Calculated properties

## Ti3MoIr2(10-13) slab (space group P-3m1, no. 164)
r2SCAN results
vacuum work function: 3.9 eV

## Tb2GaTe (space group Cmcm, no. 63)
r2SCAN results
volume: 27 Å^3/atom

## Y5Pb3 (space group P63/mcm, no. 193)
r2SCAN results
remark: the magnetic order is undecided
maximum local magnetic moment: 0.05 Bohr magnetons
μ_0M_s: 0.02 T
spin polarization ratio at the Fermi energy (absolute value): 2 %
energy of the lowest non-ferromagnetic order relative to the ferromagnetic state: 0.0 meV per magnetic atom

## S8O (space group Pca21, no. 29), Br at an interstitial site (Br_i)
the study of a defect in DD-RSH-CAM (with r²SCAN+rVV10's lattice and size correction) results
DD-RSH-CAM donor ionization energy: 2.19 eV
E_A − E_VBM of the defect (DD-RSH-CAM): 2.25 eV
min(E_T − E_V, E_C − E_T) for the deepest defect level in DD-RSH-CAM: 2.19 eV

## LuNbC2 (space group R-3m, no. 166)
r²SCAN, at 300 K with vibrations results
equilibrium volume at 300 K (r2SCAN + phonons): 12.65 Å^3/atom

## MgTa2N4 (space group Cmcm, no. 63)
r²SCAN+rVV10 results
bulk modulus: 224 GPa

## Pb3Mg2O8 (space group P63mc, no. 186)
HSE06 results
n-type Fermi surface complexity factor N_v*K* from HSE06: 1
HSE06 conduction-band effective mass in the light-mass direction: 0.26 m0
HSE06 conduction-band effective mass in the heavy-mass direction: 0.31 m0
minimum vertical separation between the two lowest conduction bands near the CBM (HSE06): 1.6 eV
assured n-type complexity factor calculated with the HSE06 hybrid functional: 1
assured electron density-of-states effective mass (HSE06): 0.27 m0

## Hf2O(110) slab (space group Pnnm, no. 58)
r2SCAN results
surface energy per unit area: 2.0 J/m2